Compound	Symmetry	System	Method	Remark	Result
elementary step CH2OH* → CH2* + OH* over Al/Cu-terminated η2-CuAl(001) with lattice axes ordered b < c < a	-	-	optB88-vdW//rev-vdW-DF2	the same calculation in rev-vdW-DF2 missed its lab check	intrinsic activation energy of the surface step, from the adsorbed reactant 0.60 eV
CH3OH* dissociation to CH2OH* + H* at the (100) surface of iridium	-	-	harmonic transition-state theory on RPBE//rev-vdW-DF2	-	log10 k_fwd (s⁻¹) at 200 °C 5.6; log10 k_fwd (s⁻¹) at 300 °C 6.7; log10 k_fwd (s⁻¹) at 400 °C 7.5; log10 of the backward rate constant in site⁻¹ s⁻¹ at 300 °C and unit coverages 4.3; log10 of the reactive sticking coefficient at 300 °C -8.8
AuAl2	Fm-3m, #225	free-standing [100] nanowire (d = 0.83 nm), wire stoichiometry Al12Au6, 18 atoms in the 1D unit cell, temperature 300 K, axial current flow	r2SCAN	not checked against measurements	conductance in the ballistic limit 3.29 G₀; Sharvin conductance per unit cross section GSh/A 0.472 ×10¹⁵ S/m²; conductance per unit cross section relative to bulk in the ballistic limit 0.643; relative conductivity σ/σ_bulk (constant-τ approximation, same τ for both) 0.344
single bismuth adatom on a bare InAs(110) surface	-	-	transition-state theory on r2SCAN+rVV10	this method missed its lab check on barriers	Γ_hop per path in the second easiest direction at 25 °C 6.6e-07 s⁻¹; Γ_hop per path in the second easiest direction at 100 °C 0.0035 s⁻¹; Γ_hop per path in the second easiest direction at 250 °C 61 s⁻¹; Γ_hop per path in the second easiest direction at 400 °C 14000 s⁻¹
ZrN	Fm-3m, #225	substitutional Bi impurity at the N site	r2SCAN	-	net Bader charge of bismuth -1.30 e; local magnetic moment on Bi 0 Bohr magnetons; Ω_rel 27.0 Å³; minimum Bi-Zr distance 2.60 Å; minimum Bi-N distance 3.29 Å
second saddle point along the reaction coordinate for Si–Ge cleavage by HF2⁻ in water (SiGe modeled as a Si(GeH3)(OH)2-GeH3 cluster)	-	4 further explicit waters, etchant at 1 mol/L, associative path; at this point: Si-Ge breaks	B3LYP-D4/C-PCM	-	Si–Ge_LG distance (LG: leaving group) 3.009 Å; magnitude of the imaginary wavenumber 94 1/cm
wurtzite ZnO doped with In (12.5% of cation sites), charge-compensated by cation vacancies (6.25% of cation sites)	-	fully relaxed, one Zn39In6O48 SQS, uniform switching through the layered hexagonal (P6_3/mmc) structure	r2SCAN+rVV10	-	average anion displacement relative to the cations 0.988 Å; effective charge of an anion over its travel -1.99 e
solid Fe(phen)2(CNS)2	-	molecular crystal, space group Pbcn, 4 formula units per primitive cell	rev-vdW-DF2	this method missed its lab check on differences between like compounds; this functional's sublimation energies depend on the pseudopotentials	E_sub (no ZPE or thermal corrections) 264.1 kJ mol⁻¹; Δ_subH at 298 K (approximated by static Δ_subE − 2RT) 259.1 kJ mol⁻¹; energy cost of breaking up the lattice into free molecules without geometry relaxation 277.2 kJ mol⁻¹; ΔE_relax (isolated molecule, crystal geometry → optimized geometry) -13.1 kJ mol⁻¹
reaction Al(N(CH3)2)3* → Al(N(CH3)2)2* + N(CH3)2* on Al/Ni-terminated NiAl(110) precovered with 1.2 iPr-amd per nm²	-	1.64 nm² cell, iPr-amd: N,N'-diisopropylacetamidinate	harmonic transition-state theory on rev-vdW-DF2	this method missed its lab check on clean surfaces' barriers; may be too fast, as any rise to the separated fragments isn't counted	log10 k_fwd (s⁻¹) at 200 °C 4.7; log10 k_fwd (s⁻¹) at 300 °C 6.2; log10 k_fwd (s⁻¹) at 400 °C 7.3
Ta4N5	I4/m, #87	H interstitial, another low-energy configuration, H with 1 neighboring N, 1.22 Å from the closest N site of the perfect crystal	r2SCAN	rough, from a coarse k-mesh	Ω_rel 2.7 Å³
InGaZnO4	P2/m	Li on Zn's site next to Li on Zn's site, Ga and Zn ordered in rows, charge -1, spin 1/2, about Cs symmetry, nucleus: In with 6 O at 2.14 to 2.26 Å, 3.06 Å from the atom with the most spin	HSE06	the isotropic part lacks core polarization	smallest-magnitude principal value of the ¹¹⁵In hyperfine tensor -18.2 MHz; principal ¹¹⁵In hyperfine coupling constant of intermediate magnitude -18.2 MHz; principal ¹¹⁵In hyperfine coupling constant of largest magnitude -19.8 MHz
a-InGaZnO (In:Ga:Zn = 3:2:1)	-	O atom (bonded to 1 In, 1 Ga and 1 Zn; 2.86 Å from the defect) at an O vacancy (charge +2; the missing O was bonded to 2 In, 1 Ga and 1 Zn; nearest metals In at 2.4 Å, In at 2.5 Å, Ga at 2.6 Å, Zn at 2.9 Å and Zn at 3.0 Å)	HSE06 on r2SCAN geometries	such values missed their lab check; a learned potential made the glass	nuclear quadrupole coupling constant C_Q of ¹⁷O 5.29 MHz
a-InGaZnO (In:Ga:Zn = 2:3:1)	-	O atom (neighbours Ga at 1.85 Å (which has 5 O), In at 2.09 Å (4 O), In at 2.12 Å (6 O); 3.87 Å from the defect) at interstitial H (charge -1; as H on metal; nearest metals Ga at 1.6 Å, In at 2.0 Å, Zn at 3.0 Å, Ga at 3.1 Å and In at 3.5 Å)	r2SCAN	such values missed their lab check; a learned potential made the glass; usually not the lowest form at this charge; includes a lasting rearrangement of the glass	nuclear quadrupole coupling constant C_Q of ¹⁷O 4.77 MHz; EFG tensor asymmetry 0.44
monoclinic ZrO2	P21/c, #14	substitutional Fe impurity at the Zr site, charge -2, spin 2, about C1 symmetry, nucleus: O with 2 Zr at 2.00 to 2.03 Å and 1 Fe at 2.15 Å, 2.15 Å from the atom with the most spin	HSE06	-	smallest-magnitude principal value of the ¹⁷O hyperfine tensor -6.67 MHz; principal component of A(¹⁷O) with the second-largest magnitude -7.42 MHz; largest-magnitude principal value of the ¹⁷O hyperfine tensor -12.8 MHz; core contribution to the ¹⁷O Fermi contact term 1.36 MHz
reaction of TiCl3F with HF to form TiCl2F2 and HCl in the gas phase	-	-	transition-state theory with Eckart tunneling on ωB97M-V//ωB97X-D3(BJ)	this method missed its lab check on rates	log10 of the fraction of collisions leading to reaction at 100 °C (high-pressure limit) -8.0; log10 of the fraction of collisions leading to reaction at 200 °C (high-pressure limit) -7.2; log10 of the fraction of collisions leading to reaction at 300 °C (high-pressure limit) -6.6; log10 of the fraction of collisions leading to reaction at 400 °C (high-pressure limit) -6.2
amorphous Ga-Zn oxide (Ga:Zn = 1:2)	-	Zn atom (bonded to 4 O; 2.44 Å from the defect) at interstitial H (charge -1; as a hydroxyl; nearest metals Ga at 2.3 Å, Zn at 2.4 Å, Zn at 2.6 Å, Zn at 2.7 Å and Zn at 3.0 Å)	LAK on r2SCAN geometries	such values missed their lab check; a learned potential made the glass; metals trap two of the electrons, and in HSE06 such forms are almost never as stable as charge +1; includes a lasting rearrangement of the glass	⁶⁷Zn C_Q -23.8 MHz
initially bare Si(100), with buckled dimers (p(2×2)), after adsorbing 3.4 N per nm²	-	1.18 nm² cell	r2SCAN+rVV10	a rebuilt layer, which a real surface needn't reach; from a provisional projection	average ICOHP(N–Si) (added N bound to 3 Si, one or more of which sit over 0.6 Å above it) -7.42 eV; average N-Si bond order (ICOBI) for added N bonded to 3 Si (at least one of them more than 0.6 Å above the N) 0.81
amorphous ternary oxide containing indium and gallium in a mole ratio of 2 to 1	-	48 In atoms, quenched sample no. 6, free of defects	r2SCAN with semicore states	such values missed their lab check, which had only other elements; a learned potential made the glass	mean abs(C_Q) of In-115 over all sites 222 MHz; mean absolute ¹¹⁵In quadrupolar coupling constant C_Q over the 20 sites coordinated by 5 O atoms 223 MHz; mean absolute ¹¹⁵In quadrupolar coupling constant C_Q over the 26 sites coordinated by 6 O atoms 223 MHz
Ta3N5 glass	-	reaction Ta-N + HBr → Ta-Br + H-N of one molecule with one Ta-N bond, at a typical 2.18 Å bond making Ta–N–Ta angles of 92° and 95°, target Ta bonded to 6 N, leaving N to 3 Ta	PBE0-D3(BJ) on r2SCAN+rVV10 geometries	a learned potential made the glass; the molecule falls apart with no barrier; the attacked bond doesn't fully break	computed product-state energy gap of the cell at the Gamma point 2.95 eV
V_O in a-Ga-Sn-O (Ga:Sn = 1:1)	-	site-averaged, EF at the CBM, relative to ½O2	HISS	a learned potential made the glass; not checked against measurements; some of its traps are shallow in r2SCAN, and may ionise in a larger cell; at some sites another trap is over 1 eV lower	formation energy in charge state 0 3.56 eV
reaction of Si(OCH3)4 with HBr to form SiBr(OCH3)3 and CH3OH in the gas phase	-	-	PBE0-D3(BJ)//ωB97X-D3(BJ)	the same calculation in ωB97M-V missed its lab check on activation energies	enthalpy barrier at 298 K with respect to the free reactants on the singlet potential energy surface 60.6 kJ mol⁻¹
the gas-phase ligand exchange SnCl2 + SiF4 → SnClF + SiClF3	-	-	CCSD(T)//ωB97X-D3(BJ)	not checked against measurements	molar reaction enthalpy ΔrH at T = 298 K 82.4 kJ mol⁻¹
a-InGaZnO (In:Ga:Zn = 1:3:6)	-	O atom (bonded to 1 In, 2 Ga and 1 Zn; 3.97 Å from the defect) at interstitial H (charge +1; as a hydroxyl; nearest metals Zn at 2.4 Å, Zn at 2.4 Å, Zn at 2.5 Å, In at 2.8 Å and Ga at 2.8 Å)	LAK on r2SCAN geometries	such values missed their lab check; a learned potential made the glass; includes a lasting rearrangement of the glass	nuclear quadrupole coupling constant C_Q of ¹⁷O -1.84 MHz
reaction SiH3CH3* → SiH2CH3* + H* on Si-terminated CoSi2(111) precovered with 2.7 Me-amd per nm²	-	1.49 nm² cell, Me-amd: N,N'-dimethylacetamidinate	optB88-vdW//rev-vdW-DF2	not checked against measurements; the layer rearranges into a lower form than its reference; an adsorbed state may be short-lived; the layer has a lower arrangement that the search missed	ΔE of reaction with adsorbates at infinite separation -0.68 eV